crystal & space group & case & theory & remark & result \\
\hline
YCo5 & P6/mmm, hexagonal & (21-32) surface & r²SCAN & - & surface energy γ 2.10 J/m2 \\
B2 nickel monosilicide & Pm-3m, cubic & (221) surface, nonmagnetic calculation & r²SCAN & perhaps lowered by a distortion & surface energy γ 0.44 J/m2 \\
Ni3Cu6Ag2Au2Al6 & Cmmm, orthorhombic & - & r²SCAN & - & V/N 13.2 Å³ per atom \\
TlSbO3 & R3m & - & r2SCAN+rVV10 & - & net spin moment 0.00 Bohr magnetons per atom \\
FeB-type HfSi & Pnma & (210) surface & r²SCAN & on (210), C next to Hf, H to Hf and Si & r2SCAN activation energy for CH4 dissociation from the gas phase 0.94 eV; dissociation barrier of adsorbed CH4 (r2SCAN) 1.16 eV; TS energy for CH4 bond scission calculated with the r2SCAN meta-GGA 0.94 eV; E_ads(dissociated CH4, adjacent fragments, r2SCAN) 0.62 eV \\
SrMn4(PO4)6 & R-3, rhombohedral & - & HSE06 & - & strongest IR peak position in HSE06 965 1/cm; HSE06 integrated intensity of the strongest infrared band 13900 km/mol per formula unit; HSE06 total integrated infrared absorption intensity per unit volume 124.19 km/mol per Å³; HSE06-calculated ratio of the strongest infrared line's strength to the summed strength of all lines 27 %; highest zone-centre vibrational wavenumber from HSE06, excluding the LO shift 1220 1/cm \\
CsLi2I3 & Cmcm, orthorhombic & - & r2SCAN+rVV10 & - & D_calc 4.11 g/cm3; energy relative to the most stable decomposition products 1 meV atom⁻¹; cohesive energy 2.91 eV/atom \\
ZrZnGa2 & P42/mmc, tetragonal & (112) surface & r²SCAN & - & work function Φ 4.41 eV \\
ThMn6Pt21 & R-3, rhombohedral & - & r²SCAN & - & net spin moment 1.02 Bohr magnetons per atom \\
barite-type rubidium perchlorate & - & - & r2SCAN+rVV10 & - & net spin moment 0.00 Bohr magnetons per atom \\
Na4Rh2As4F & P4/mnc, tetragonal & - & r2SCAN+rVV10 & - & net spin moment 0.00 Bohr magnetons per atom \\
Mg2Ni2Ta2O9 & P-3c1 & - & r2SCANh & - & calculated band-gap energy 4.55 eV \\
Ba3Sc2O6 & I4/mmm, tetragonal & - & r²SCAN & - & r2SCAN high-frequency relative permittivity 3.99 \\
Ti7C6 & R-3, rhombohedral & - & r²SCAN & - & net spin moment 0.00 Bohr magnetons per atom \\
ordered Sr3Ge0.75Si0.25O2 & I23, cubic & (301) surface & r²SCAN & may be polar & surface energy γ 0.92 J/m2 \\
LuZr2Pt3Sn2Bi & Imm2, orthorhombic & - & r²SCAN & - & D_calc 11.43 g/cm3; cohesive energy 5.73 eV/atom \\